First-principles data

alpha-silicon nitride, Si-site Y (Y_Si), on the 6c site with 4 N neighbours at a mean 1.74 Å, with the pure elements as reservoirs by r2SCAN with HSE06 band edges (remark: not converged with the cell's size; not checked against measurements) → formation energy with Fermi level in mid gap 1.46 eV, most stable charge with Fermi level in mid gap -1 e
substitutional W impurity at a lattice site 4.6 Å beneath the (100) surface of Mo by r2SCAN+rVV10 on rescaled rev-vdW-DF2 geometries (remark: the same calculation in rev-vdW-DF2 missed its lab check on pure metals) → substitution energy (W taken from solid W, Mo returned to solid Mo) 0.02 eV
the gas-phase dissociative electron attachment e⁻ + SiMe2(SMe) → SiMe2 + SMe⁻ by CCSD(T)//ωB97X-D3(BJ) (remark: not checked against measurements) → thermochemical threshold energy at 0 K 0.86 eV
aqueous [Ru(C3H5O3)(H2O)4]²⁺, octahedral, doublet, ligand bound by 1 alcohol OH and 1 carboxyl O, protonated at coordinated alcohol O; ligand, in any protonation state: L-lactate by B3LYP-D4/C-PCM with no outer waters → O-H bond length of the most positive H 0.974 Å, zero-point energy 494.3 kJ/mol, coordination number of Ru 6
a-InGaZnO4 (low density, 5.53 g/cc), In atom (bonded to 5 O; to 6 O without the defect; 3.33 Å from the defect) at an O vacancy holding one H (charge +1; as H on metal; the missing O was bonded to 2 In and 1 Zn; nearest metals In at 1.9 Å, In at 2.0 Å, In at 3.2 Å, Zn at 3.4 Å and In at 3.4 Å) by LAK on r2SCAN geometries (remark: such values missed their lab check, which had only other elements; a learned potential made the glass; includes a lasting rearrangement of the glass) → quadrupole coupling C_Q of ¹¹⁵In -106 MHz
aqueous [Hf(OH)(H2O)7]³⁺ ion, dodecahedral, singlet by ωB97M-V/SMD//B3LYP-D4 with no outer waters → intrinsic atomic orbital charge on Hf 1.81 e, mean intrinsic atomic orbital charge per water ligand 0.23 e, intrinsic atomic orbital charge on the hydroxide ligand -0.41 e, intrinsic atomic orbital charge on the most positive H 0.453 e
one Cs atom on defect-free freestanding single-layer 1T-PtSe2 by rev-vdW-DF2 on r2SCAN+rVV10 geometries (remark: not checked against measurements; may not be converged) → barrier to pass through the sheet from where it lands 5.63 eV
Si(100)-(2×1) with one Si–OH and one Si–H per dimer and all Si–OH sites along the same edge of the row, reaction Si-H* + SiMe3(NMe2) → Si-SiMe3* + HNMe2 (SiMe3(NMe2) = (dimethylamino)trimethylsilane), 1.18 nm² cell by HSE06-D3(BJ)//r2SCAN+rVV10 (remark: r2SCAN+rVV10 missed its lab check on barriers) → activation barrier (from the adsorbed state) 1.39 eV, transition-state energy (relative to the separated reactants) 0.54 eV
a-GaZnO (Ga:Zn = 1:5), O atom (bonded to 4 Zn at 1.88 to 2.14 Å), defect-free, quenched sample 1 by HSE06 on r2SCAN geometries (remark: such values missed their lab check; a learned potential made the glass) → quadrupole coupling C_Q of ¹⁷O 2.54 MHz
the reaction Ir(cod)Cp(g) + 35/2 H2(g) → Ir(s) + 13 CH4(g), cod: 1,5-cyclooctadiene by ωB97M(2) with measured sublimation enthalpies (remark: the same calculation in ωB97M-V missed its lab check) → reaction enthalpy at 298 K -12.07 eV
SiMe3(OEt) adsorbed on bare RuO2(110), coverage 0.85 per nm², intact by rev-vdW-DF2 (remark: the same calculation in r2SCAN+rVV10 missed its lab check) → adsorption energy (negative if bound) -1.76 eV
the gas-phase dissociative electron attachment e⁻ + In(C5Me5) → In + C5Me5⁻ by ωB97M-V//ωB97X-D3(BJ) (remark: not checked against measurements) → thermochemical threshold energy at 0 K 1.57 eV
hydrogen interstitial near the heterointerface of an amorphous HfO2 film on amorphous InGaZn4O7, 2.7 Å into the amorphous HfO2 from interface 1, bonded to 1 O at charge +1, bonded to 1 Ga + 1 Zn at charge -1, Fermi level at the VBM of amorphous InGaZn4O7, against H2 molecules by HISS (remark: one site in one model; not checked against measurements) → formation energy (charge +1) -3.99 eV, formation energy (charge 0) 2.41 eV
a single Ru adatom on Cu(100) with Cr in a quarter of its top layer by transition-state theory on r2SCAN+rVV10 with PBEsol's prefactor (remark: not checked against measurements; functionals disagree on its spin; the added element's arrangement is assumed) → rate per path of hopping in the easiest direction (25 °C) 18 s⁻¹, rate per path of hopping in the easiest direction (100 °C) 3500 s⁻¹, rate per path of hopping in the easiest direction (250 °C) 1.4e+06 s⁻¹, rate per path of hopping in the easiest direction (400 °C) 3.9e+07 s⁻¹
amorphous In-Zn oxide (In:Zn = 1:3), O atom (bonded to 1 In and 3 Zn; 3.06 Å from the defect) (the lower in coupling of 2 such) at an O vacancy (charge +2; the missing O was bonded to 1 In and 3 Zn; nearest metals In at 2.1 Å, Zn at 2.3 Å, Zn at 2.7 Å, Zn at 3.1 Å and Zn at 3.2 Å) by LAK on r2SCAN geometries (remark: such values missed their lab check; a learned potential made the glass) → quadrupole coupling C_Q of ¹⁷O -2.16 MHz
gas-phase dissociative ionization e⁻ + LaMe2 → LaMe⁺ + CH3 + 2 e⁻ by CCSD(T)//ωB97X-D3(BJ) (remark: not checked against measurements) → thermochemical threshold energy at 0 K 7.95 eV